formula  symmetry  case  theory  lattice constant a [Å]  c-axis length [Å]  density ρ [g/cm^3]  average distance from each atom to its closest neighbor [Å]  smallest first-neighbour distance of gallium [Å]  d_max from Ga to its first coordination shell [Å]
GaAlNAs  #156  -1.2% strain applied along the [11-20] axis  PBEsol  3.523  5.996  4.825  2.079  1.969  1.969